## CsCl-type RhAl(110) with one surface Rh vacancy per cell, surface area per cell: 100 Å²
DFT (r2SCAN) results
remark: not checked against measurements; a wider cell would probably scatter more
k∥-conserving fraction of electron reflection: 0.86
electron interband reflection coefficient: 0.11

## wurtzite cadmium selenide (space group P63mc, #186), F incorporated on the Se sublattice (F_{Se})
DD-RSH-CAM + a hydrogenic model with r²SCAN's band mass results
remark: spin-orbit coupling matters here, and is left out; this method missed its lab check
(+/0) thermodynamic transition level above the valence band edge: 2.09 eV
(+/0) thermodynamic transition level below the conduction band edge: 0.02 eV

## an interstitial O2 molecule in amorphous In-Ga-Zn oxide (In:Ga:Zn = 5:1:3), at a site beside a void where it rests at charge 0 as a triplet O2 molecule, with O bonded to Zn at 2.40 Å, In at 2.62 Å, and O bonded to no metal
hybrid DFT (HSE06) results
remark: a learned potential made the glass; not checked against measurements, and a related check on crystals missed; one site in one model
effective Hubbard correlation energy U of the defect: 0.09 eV

## perovskite compound CaZrO3, (001)-oriented film under +3% biaxial strain, space group Cc
DFT-PBEsol results
remark: not checked against measurements
E(strained) − E(stress-free): 108.7 meV per formula unit
mean in-plane stress (positive for tension): 5.6 GPa

## β-phase ZrF4(-111), reaction Zr* + 4 F* + 2 SiBr4(g) → Zr vacancy + ZrF2Br2(g) + 2 SiFBr3(g) at a top Zr atom (originally bonded to 6 F), periodic surface cell, 1.80 nm² in area
r²SCAN+rVV10 results
remark: this method missed its lab check on which materials etch
ΔE_overall per atom removed: 2.00 eV

## CoSi(100) surface reaction SiCl3N(C(CH3)(NCH(CH3)2))(CH(CH3)2) → iPr-amd + SiCl3 (Co/Si termination, all species adsorbed), iPr-amd: N,N'-diisopropylacetamidinate
r²SCAN+rVV10//rev-vdW-DF2 results
remark: not checked against measurements; a lower, chelated state may have been missed; the slab's lower magnetic state isn't used
ΔEr (each adsorbed species calculated separately): -2.00 eV

## α-quartz silica (space group P3221, #154), Sb incorporated on the Si sublattice (Sb_{Si}), total magnetic moment 0 μB for q = +1 and 1 μB for q = 0
DFT (r2SCAN) results
remark: this method missed its lab check
(+/0) thermodynamic transition level above the valence band edge: 2.67 eV
(+/0) thermodynamic transition level below the conduction band edge: 3.93 eV

## clean Si-Co-Si trilayer-terminated CoSi2(111), C atom (in C4H10AlO; bonded to H, O and 2 C) of reacted AlMe2(OiPr) (split into C4H10AlO (on Co and Si) and CH3 (on Si)), adsorbed at an areal density of 0.91/nm²
r²SCAN ΔSCF on r²SCAN+rVV10 geometries results
remark: its lab check passed, but had no case like this; other products may be lower
BE(C 1s) relative to the Fermi edge with single-line experimental calibration: 286.46 eV

## [Ru(C2H3N3)(H2O)5]³⁺ + C2H3N3 ⇌ [Ru(C2H3N3)2(H2O)4]³⁺ + H2O in water, ligand, in any protonation state: 1,2,4-triazole
r²SCAN-D4/SMD//B3LYP-D4 with 12 explicit outer waters results
remark: the same calculation in ωB97M-V/SMD missed its lab check; the method's mean absolute error on like measurements is 1.9 log units
log10 K_assoc at T = 25 °C: 6.5

## gaseous PH3
PBE0-D3(BJ) results
P-H bond distance: 1.42 Å

## Zr–In pair (neutral atoms, isolated), lowest-energy electronic solution found, vs. two non-interacting atoms
scalar-relativistic MP2 results
remark: not checked against measurements
interatomic potential energy U(r) at r = 1.5 Å: 31.50 eV
interatomic potential energy U(r) at r = 1.6 Å: 21.54 eV
interatomic potential energy U(r) at r = 2 Å: 4.048 eV
interatomic potential energy U(r) at r = 2.2 Å: 0.849 eV
interatomic potential energy U(r) at r = 2.4 Å: -0.604 eV

## gaseous SiI3
ωB97M-V//PBE0-D3(BJ) results
spin multiplicity 2S+1 of the electronic ground state: 2

## EtNH2 adsorbed on bare α-Al2O3(0001), molecular adsorption, coverage 0.73 nm⁻²
rev-vdW-DF2//r²SCAN+rVV10 results
binding energy to the surface (negative if bound): -1.98 eV

## amorphous ternary oxide containing gallium and zinc in a mole ratio of 1 to 5, H atom (neighbours Zn at 1.64 Å (which has 3 O), Zn at 1.78 Å (3 O), Zn at 1.95 Å (3 O); nearest O at 2.68 and 2.78 Å) at interstitial H (charge -1; as H on metal; nearest metals Zn at 1.6 Å, Zn at 1.8 Å, Zn at 1.9 Å, Zn at 3.3 Å and Zn at 3.4 Å)
DFT (r2SCAN) results
remark: such values missed their lab check, which had only other elements; a learned potential made the glass; usually not the lowest form at this charge
quadrupolar coupling C_Q(²H): 0.059 MHz
EFG tensor asymmetry: 0.43

## gas-phase reaction V(NEtMe)4 + HF → VF(NEtMe)3 + HNEtMe
transition-state theory on ωB97M(2)//PBE0-D3(BJ) results
remark: not checked against measurements; the reactants first form a complex; the barrier from the reactants' complex may be much higher
log10 of the rate per molecule in s⁻¹ at a co-reactant partial pressure of 100 Pa and 200 °C: 5.2
log10 of the rate per molecule in s⁻¹ at a co-reactant partial pressure of 100 Pa and 300 °C: 4.6
log10 of the rate per molecule in s⁻¹ at a co-reactant partial pressure of 100 Pa and 400 °C: 4.2

## α-PbO2-type TiO2 with 2 Al for Ti and 1 O vacancy in 12 formula units, one quasi-random cell, stress-free, space group P1
HSE06 on r²SCAN+rVV10 geometries results
remark: not checked against measurements; the α-PbO2-type cell's phonons weren't tested
calculated E_gap: 4.27 eV

## [La(HO2)(OH)(H2O)6]⁺ dissolved in water, distorted capped square antiprismatic, singlet, ligand bound by 1 O and 1 OH, protonated at coordinated O; ligand, in any protonation state: peroxide
B3LYP-D4/C-PCM with no outer waters results
La-O(ligand) coordination bond length: 2.486 Å
bond length from La to the ligand's OH: 2.668 Å
La–O distance to the hydroxido ligand: 2.433 Å
length of the shortest La–OH₂ bond: 2.660 Å
d_max(La–OH2): 2.792 Å

## an O vacancy near the interface of amorphous Al2O3 on amorphous InGaZn4O7, 2.1 Å into the amorphous Al2O3 from interface 2, at a site bonded to 3 Al
HISS results
remark: one site in one model; a metastable level in HSE06; not converged with the cell's size; the same calculation in HSE06 missed its lab check
thermodynamic transition level ε(+1/0) relative to the valence band maximum of amorphous InGaZn4O7: 2.80 eV

## GaP (space group P63mc), inversion domain boundary of Holt's type on (10-10), after sliding sideways from the ideal structure, repeated every 30 Å
TASK on r²SCAN geometries results
remark: not checked against measurements
calculated BGN: 0.455 eV
valence band maximum relative to that of the perfect crystal: 0.340 eV
conduction band minimum relative to that of the pristine bulk: -0.115 eV

## Si(100)(2×1)-H (one H atop each dimer atom) with 3.4 F per nm² substituted for H, reaction H(surface) + HF(g) → F(surface) + H2(g), periodic surface cell, 1.18 nm² in area
HSE06//r²SCAN+rVV10 results
remark: r2SCAN+rVV10 missed its lab check on metals
cumulative average reaction energy up to this coverage, starting from zero: -0.82 eV
average reaction energy from 1.7 per nm² to this coverage: -0.81 eV

## bare Ge(100) p(2×2) surface with tilted dimers, surface Ge atom (bonded to 3 Ge, and to F of the adsorbate; 0.5 Å below the adsorbate-free surface's top heavy atom) beside reacted NF3 (split into F2N (on Ge) and F (on Ge)), adsorbed at an areal density of 0.78/nm²
PBEsol ΔSCF on r²SCAN+rVV10 geometries results
remark: a 3p hole stands in for the 3d one; other products may be lower
Ge 3d5/2 core-level binding energy (CLBE, from the surface's pre-adsorption vacuum level, aligned to one measured peak): 34.51 eV
XPS chemical shift of Ge 3d5/2 from the substrate component: 0.69 eV

## pristine Ru(0001) compared with an amorphous Si3N4 surface carrying 4.3 NH2 and 4.3 NH groups per nm², initial uptake of bis(ethylcyclopentadienyl)ruthenium after the inhibitor acetic acid (100 Pa; a layer with a one-molecule gap in each cell wherever it stays), precursor partial pressure 10 Pa
transition-state theory on optB88-vdW//r²SCAN+rVV10 (no better than guessing on published processes) results
remark: r2SCAN+rVV10 missed its lab check on sticking probabilities; first steps on ideal surfaces, not a film's selectivity; one patch of a glass that a learned potential made; the slab has a lower form; this approach missed its lab check on selectivity; uptake on Ru(0001) is rough; uptake on Si3N4 is rough
log10 of the uptake rate ratio of Ru(0001) to Si3N4 at 150 °C: 18.2
log10 of the uptake rate ratio of Ru(0001) to Si3N4 at 250 °C: 14.4
log10 of the uptake rate ratio of Ru(0001) to Si3N4 at 350 °C: 12.1

## fluorinated wurtzite ZnO(10-10), with 11.9 F per nm², surface O atom (bonded to H and 2 Zn; 1.7 Å below the adsorbate-free surface's top heavy atom) beside reacted HCOOH (split into CHO2 (on Zn) and H (on O)), coverage 0.75 per nm²
HSE06 ΔSCF on r²SCAN+rVV10 geometries results
remark: its lab check passed, but had no case like this; the surface is metastable, as it has a lower form; other products may be lower
O 1s core-level binding energy (CLBE, from the surface's pre-adsorption vacuum level, aligned to one measured peak): 539.17 eV
XPS chemical shift of O 1s from the substrate component: 1.92 eV

## SiC (space group P63mc), F on C's site at the C core of the basal 90° Shockley partial, 4H polytype, Burgers vector 1/3⟨1-100⟩, line along ⟨11-20⟩, glide plane (0001), core structure: glide set, with the double-period reconstruction, one defect per 12.3 Å of line
dielectric-dependent r²SCAN hybrid on r²SCAN geometries results
remark: the same calculation in r2SCAN missed its lab check in Si
defect–dislocation binding energy for q = +1, positive for attraction: 3.82 eV

## the gas-phase protolysis GeH4 + HCOOH → GeH3OCHO + H2
ωB97X-D3(BJ) results
ΔS_rxn at 298 K and 1 bar: -23.1 J/(mol K)
zero-point energy correction to the reaction enthalpy: -15.2 kJ/mol

## clean tungsten (110) surface, reaction Hf(OiPr)4 → C12H27HfO4* + H* (by C-H scission; Hf(OiPr)4 = tetraisopropoxohafnium) at a full inhibitor layer of butanethiol (bound by BuSH → C4H9* + S* + ½ H2; 2.7 per nm²), 1.48 nm² of surface per supercell
rev-vdW-DF2//r²SCAN+rVV10 results
remark: not checked against measurements; an unconfirmed saddle; its electronic state is in doubt
activation barrier from the adsorbed state: 1.48 eV

## disilicon dinitride oxide (Si2N2O) (space group Cmc21, #36), complex formed by antisite N on the O sublattice and antisite O on the N sublattice (N_{O}–O_{N}), charge 0, atom: N with 2 Si at 1.59 to 1.63 Å, part of the defect
HSE06 ΔSCF on r²SCAN geometries results
remark: such values missed their lab check
N 1s core-level shift relative to the perfect crystal: -2.37 eV

## amorphous mixed oxide of indium, gallium and zinc in the atomic proportions 3:1:1, In atom (bonded to 6 O; 3.61 Å from the defect) at interstitial H (charge -1; as H on metal; nearest metals In at 1.8 Å, Ga at 1.8 Å, In at 3.1 Å, Ga at 3.1 Å and In at 3.4 Å)
DFT (r2SCAN) results
remark: not checked against measurements; a learned potential made the glass; usually not the lowest form at this charge; without the cell's charged background, about 0.2 eV higher per unit of positive charge; with the core hole its sign may differ
In 1s binding energy shift without final-state effects, relative to the In average in the defect-free film: -0.69 eV
initial-state chemical shift of the In 1s XPS binding energy from the same atom's defect-free value: -0.32 eV

## AuCu3-type YSn3 (space group Pm-3m)
RPBE + Boltzmann transport with electron-phonon scattering results
remark: the same calculation in r2SCAN missed its lab check; the phonons aren't converged
phonon contribution to the electrical resistivity at 295 K: 26.1 micro-ohm cm
phonon-limited electron mean free path at 295 K, calculated as ρλ divided by the phonon-limited resistivity: 3.69 nm

## amorphous mixed oxide of indium, gallium and zinc in the atomic proportions 1:4:1, O atom (bonded to 1 Ga and 2 Zn at 1.83 to 1.94 Å), quenched sample no. 1, free of defects
LAK on r²SCAN geometries results
remark: such values missed their lab check; a learned potential made the glass
¹⁷O quadrupolar coupling constant C_Q: 5.11 MHz

## Al(N(CH3)2)2Cp adsorbed on Al/Ir-terminated IrAl(110)
detailed balance with unit sticking on r²SCAN+rVV10//rev-vdW-DF2 results
remark: the same calculation in rev-vdW-DF2 missed its lab check on binding energies
log10 k_des (s⁻¹) at 200 °C: -22.9
log10 k_des (s⁻¹) at 300 °C: -15.2
log10 k_des (s⁻¹) at 400 °C: -9.8

## Hf–NH3 bond cleavage in gas-phase Hf(NH3)
B2GP-PLYP-D3(BJ)//ωB97X-D3(BJ) results
remark: not checked against measurements; an atom's spin-orbit lowering may be too small
bond cleavage energy at 0 K: 0.60 eV